{"formula": "P3121 Se(10-10) on Pm-3m BaSnO3(100)", "xc": "r2SCAN+rVV10", "separation work [J m⁻²]": 0.488, "shortest interatomic distance across the interface [Å]": 2.82, "dipole potential step across the interface [eV]": -0.403}
{"formula": "R-3m KDyS2(10-14) on Pm-3m BaSnO3(110), fit 4", "xc": "r2SCAN+rVV10 with HSE06 band edges", "remark": "4f levels left out", "valence band offset ΔE_v (positive if lower in BaSnO3) [eV]": 2.44, "conduction band offset ΔE_c (positive if lower in BaSnO3) [eV]": 3.02}
{"formula": "hexagonal Na3Sb (0001) on top of monoclinic MnPS3 (001)", "xc": "r2SCAN+rVV10", "separation work [J m⁻²]": 0.298, "shortest interatomic distance across the interface [Å]": 2.90, "dipole potential step across the interface [eV]": -1.24}
{"formula": "cubic Ag (100) on monoclinic Y2SiO5 (10-1)", "xc": "r2SCAN+rVV10 with HSE06 band edges", "remark": "this method failed a lab check: a barrier's change between two metals on one substrate", "n-type SBH [eV]": 2.62, "p-type SBH [eV]": 3.94}
{"formula": "orthorhombic TiSi (001) on top of rhombohedral Sb (0001)", "xc": "r2SCAN+rVV10", "separation work [J m⁻²]": 1.04, "shortest interatomic distance across the interface [Å]": 2.70, "work function of TiSi minus that of Sb [eV]": -0.289}
{"formula": "Al2CuAgTe4", "sg": "I-4, No. 82", "xc": "r²SCAN", "G [GPa]": 22, "modulus of elasticity [GPa]": 57}
{"formula": "trigonal Li2CeP2 (0001) on top of cubic GaAs (111)A, coincidence cell 2", "xc": "r2SCAN+rVV10", "separation work [J m⁻²]": 1.01, "shortest interatomic distance across the interface [Å]": 2.51, "dipole potential step across the interface [eV]": -1.83}
{"formula": "monolayer Bi2Te3/Cu (111)", "xc": "r2SCAN+rVV10 with HSE06 band edges", "remark": "this method failed a lab check: a barrier's change between two contacts, against spectra", "p-type SBH [eV]": 1.48}
{"formula": "R-3 ZnPdF6(01-12) on I-42d CuInSe2(101)", "xc": "r2SCAN+rVV10", "separation work [J m⁻²]": 0.605, "shortest interatomic distance across the interface [Å]": 1.95, "dipole potential step across the interface [eV]": 2.56}
{"formula": "P-6m2 MoP(10-10) on I41/amd ThSiO4(110)", "xc": "r2SCAN+rVV10 with HSE06 band edges", "remark": "this method failed a lab check: a barrier's change between two metals on one substrate", "n-type SBH [eV]": 2.16, "p-type SBH [eV]": 4.64}
{"formula": "Os3Ga on amorphous HfSiO4", "xc": "r2SCAN with HSE06 band edges", "remark": "a learned potential made the glass; doubtful", "p-type SBH [eV]": 4.60}
{"formula": "monoclinic Al2O3 (100) on top of orthorhombic Na3AgO2 (110)", "xc": "r2SCAN+rVV10", "separation work [J m⁻²]": 0.887, "shortest interatomic distance across the interface [Å]": 1.79, "dipole potential step across the interface [eV]": 1.51}
{"formula": "WZr on amorphous Al2O3", "xc": "r²SCAN", "remark": "a learned potential made the glass; this method failed a lab check: effective work function on HfO₂", "metal gate effective work function [eV]": 3.71}
{"formula": "Amm2 BaTiO3(010) on Pnnm FeAs2(101)", "xc": "r2SCAN+rVV10 with HSE06 band edges", "valence band offset ΔE_v (positive if lower in FeAs2) [eV]": -2.78, "conduction band offset ΔE_c (positive if lower in FeAs2) [eV]": -0.592}
{"formula": "monoclinic Al2O3 (100) on top of cubic Ba2MgWO6 (100)", "xc": "r2SCAN+rVV10", "separation work [J m⁻²]": 1.89, "shortest interatomic distance across the interface [Å]": 1.97, "dipole potential step across the interface [eV]": 1.00}
{"formula": "tetragonal Ba2CaWO6 (112)/cubic La2O3 (110) heterojunction", "xc": "r2SCAN+rVV10 with HSE06 band edges", "valence band offset ΔE_v (positive if lower in La2O3) [eV]": -0.793, "conduction band offset ΔE_c (positive if lower in La2O3) [eV]": -1.46}
{"formula": "monolayer WSe2/Re (0001)", "xc": "r2SCAN+rVV10", "unrelaxed separation energy per unit area [J m⁻²]": 1.15, "vertical separation d_z at the interface [Å]": 2.58, "contact work function [eV]": 5.08, "vacuum level shift on adding the 2D layer [eV]": -0.924}
{"formula": "P21/c SrBiO3(011) on F-43m SiC(111)A, fit 3", "xc": "r2SCAN+rVV10", "separation work [J m⁻²]": 4.86, "shortest interatomic distance across the interface [Å]": 1.62, "dipole potential step across the interface [eV]": -0.620}
{"formula": "PtSeTe/WSeS bilayer", "xc": "r2SCAN+rVV10 with HSE06 band edges", "remark": "this method failed a lab check: barrier for holes", "valence band offset ΔE_v (positive if lower in PtSeTe) [eV]": -0.987}
{"formula": "trigonal BaMg2As2 (10-11) on top of trigonal Se (10-10)", "xc": "r2SCAN+rVV10", "separation work [J m⁻²]": 0.528, "shortest interatomic distance across the interface [Å]": 2.45, "dipole potential step across the interface [eV]": -0.928}
{"formula": "hexagonal MoS2 (0001) on top of orthorhombic YScO3 (110)", "xc": "r2SCAN+rVV10", "separation work [J m⁻²]": 0.397, "shortest interatomic distance across the interface [Å]": 3.01, "dipole potential step across the interface [eV]": 0.366}
{"formula": "orthorhombic BiInO3 (100)/cubic ZnS (100) heterojunction", "xc": "r2SCAN+rVV10 with HSE06 band edges", "valence band offset ΔE_v (positive if lower in ZnS) [eV]": -0.226, "conduction band offset ΔE_c (positive if lower in ZnS) [eV]": 0.208}
{"formula": "hexagonal RhTe (10-11) on top of orthorhombic SrZnO2 (100), coincidence cell 2", "xc": "r2SCAN+rVV10", "shortest interatomic distance across the interface [Å]": 2.05, "dipole potential step across the interface [eV]": 0.853}
{"formula": "InxGa1−xP (x = 0.5)/In0.5625Al0.4375As0.5P0.5 interface (substrate: In0.5625Al0.4375As0.5P0.5(001))", "xc": "HSE06 + SOC", "conduction band offset ΔE_c (positive if lower in In0.5Ga0.5P) [eV]": 0.121, "valence band offset ΔE_v (positive if lower in In0.5625Al0.4375As0.5P0.5) [eV]": 0.103, "calculated band gap of In0.5Ga0.5P [eV]": 1.60, "calculated band gap of In0.5625Al0.4375As0.5P0.5 [eV]": 1.83}
{"formula": "CuAu (101)/AlF3 (10−10) (rhombohedral trifluoride type) interface", "xc": "r2SCAN+rVV10 with HSE06 band edges", "n-type SBH [eV]": 2.93}
{"formula": "cubic ZrN (100) on top of tetragonal BaTiO3 (100)", "xc": "r2SCAN+rVV10", "shortest interatomic distance across the interface [Å]": 2.08, "dipole potential step across the interface [eV]": -2.14}
{"formula": "β-(AlxGa1−x)2O3 (x = 0.125)/β-AlGaO3 interface (substrate: β-AlGaO3(−201))", "xc": "a dielectric-dependent hybrid + SOC", "conduction band offset ΔE_c (positive if lower in β-Al0.25Ga1.75O3) [eV]": 0.676, "calculated band gap of β-Al0.25Ga1.75O3 [eV]": 5.46, "calculated band gap of β-AlGaO3 [eV]": 6.33}
{"formula": "Sr3As2O8", "sg": "R-3m, No. 166", "xc": "TASK", "calculated difference between the minimum direct gap and the fundamental gap with the TASK functional [eV]": 0.06}
{"formula": "orthorhombic Bi2O2S (021) on top of rhombohedral Ba2PCl (0001)", "xc": "r2SCAN+rVV10", "separation work [J m⁻²]": 0.307, "shortest interatomic distance across the interface [Å]": 2.66, "dipole potential step across the interface [eV]": -0.508}
{"formula": "rhombohedral CdCN2 (01-12) on top of hexagonal CdS (10-10)", "xc": "r2SCAN+rVV10", "separation work [J m⁻²]": 0.491, "shortest interatomic distance across the interface [Å]": 2.38, "dipole potential step across the interface [eV]": -0.829}
{"formula": "F-43m SiC(110) on F-43m TiNiSn(110), fit 2", "xc": "r2SCAN+rVV10", "separation work [J m⁻²]": 3.20, "shortest interatomic distance across the interface [Å]": 2.03, "dipole potential step across the interface [eV]": 0.837}
{"formula": "hexagonal AgCoO2 (10-10)/cubic SiGe (110) heterojunction", "xc": "r2SCAN+rVV10 with HSE06 band edges", "valence band offset ΔE_v (positive if lower in SiGe) [eV]": -1.54, "conduction band offset ΔE_c (positive if lower in SiGe) [eV]": 0.248}